Q: What does ωB97M-V/SMD//B3LYP-D4 give for the aqueous cleavage of the Sn-N bond of Sn(OH)3-NHSn(OH)3 (a cluster model of the oxidised surface of a nitride of Sn) by HCl (3 further explicit waters, etchant at 1 mol/L, its parts already together, a path on which the metal first binds the new group) (remark: this method missed its lab check; the metal has fewer neighbors than in many solids, so may react far more easily than its film; the metal may hold too few waters; ωB97M-V's barriers on metals are below measured ones; forms with a further bridge, which can be much lower, were left out)?
A: The gas-phase electronic contribution to the activation free energy at 25 °C is 58.8 kJ/mol, the continuum solvation correction ΔΔG_solv to the free-energy barrier at 25 °C is -0.3 kJ/mol, the ZPE contribution to ΔG‡ at 25 °C is -5.4 kJ/mol, the thermal contribution to the activation enthalpy (excluding zero-point energy) at 25 °C is 0.6 kJ/mol and the entropic contribution (−TΔS‡) to the Gibbs free energy of activation at 25 °C is -1.8 kJ/mol.

Task: estimate the scalar-relativistic MP2 result for the chlorine–argon neutral-atom pair in isolation (zero of energy at infinitely separated atoms, lowest electronic state obtained) (remark: not checked against measurements).
Answer: pair interaction energy at an interatomic distance of 0.15 Å 10764.4 eV, pair interaction energy at an interatomic distance of 0.2 Å 6182.5 eV, pair interaction energy at an interatomic distance of 0.3 Å 2723.9 eV, pair interaction energy at an interatomic distance of 0.35 Å 1896.4 eV, pair interaction energy at an interatomic distance of 0.4 Å 1345.2 eV and pair interaction energy at an interatomic distance of 0.45 Å 984.2 eV